{"compound": "SiC (silicon carbide)", "space_group": "P6_3mc, #186", "system": "Ni substituting for Si at an a-type threading edge dislocation (TED), 4H polytype, Burgers vector 1/3⟨11-20⟩, line along [0001], glide plane (1-100), lowest core structure found, one defect per 10.1 Å of line", "method": "HSE06 on r2SCAN geometries", "remark": "the same calculation in r2SCAN missed its lab check in Si; may not be converged with the cell's size; a better reconstructed core would probably bind less", "binding energy to the dislocation (positive if they attract, Fermi level 0.97 eV above the valence band) [eV]": 2.69, "binding energy to the dislocation (positive if they attract, Fermi level 1.89 eV above the valence band) [eV]": 2.34}
{"compound": "AlN", "space_group": "P63mc", "system": "Se on N's site at the threading screw (c-type) dislocation, Burgers vector [0001], line along [0001], lowest core structure found, one defect per 10.0 Å of line", "method": "r²SCAN", "remark": "this method missed its lab check in Si", "binding energy to the dislocation (positive if they attract, charge +1) [eV]": 4.15, "binding energy to the dislocation (positive if they attract, charge 0) [eV]": 5.46}